CrHfPt$_6$ in P4/mmm, tetragonal / PBEsol / V/N 15 Å^3/atom
La2AsBr2 in P-3m1 / rev-vdW-DF2 / V/N 32 Å^3/atom
BaLa2SnO6 in R-3 / PBEsol / V/N 17 Å^3/atom
Ba$_4$SbO$_6$ in R$\bar{3}$c, rhombohedral / HSE12s+SOC / V/N 19 Å^3/atom
Ir$_8$Li$_3$CuGe$_4$ in I4/mmm, tetragonal / PET-OMAD-S (machine-learned potential) / V/N 13 Å^3/atom
MnAuNiAl in Pmmm, orthorhombic / PBEsol (remark: not the ground state) / V/N 13 Å^3/atom
ScAl$_6$GaN$_8$ in P3m1, trigonal / SevenNet-0+D3(BJ) (machine-learned potential) / V/N 11 Å^3/atom
Pt$_3$Cd$_7$ in Im$\bar{3}$m, cubic / PBEsol / V/N 20 Å^3/atom
PtCuPS$_2$ in Cmc2$_1$, orthorhombic / r2SCAN-L / V/N 17 Å^3/atom
TiNb$_3$Co$_7$Al in R3m, rhombohedral / PBEsol / V/N 12 Å^3/atom
NbCrTi$_4$Si$_2$C$_8$ in Pm, monoclinic / r2SCAN / V/N 12 Å^3/atom
Zr$_4$LiC$_2$Bi in P$\bar{6}$m2, hexagonal / PBEsol / V/N 19 Å^3/atom
Nb4Mo3Ru in Pmmm, +1% biaxial strain in the (001) plane / PET-OMat-S (machine-learned potential) / V/N 17 Å^3/atom
Sn$_2$TiS$_4$Se$_2$ in P3m1, trigonal / rev-vdW-DF2 / V/N 23 Å^3/atom
Ir$_2$Te in P6$_3$/mmc, hexagonal / PBEsol / V/N 18 Å^3/atom
TaIrCo$_4$ in F$\bar{4}$3m, cubic / PBEsol / V/N 12 Å^3/atom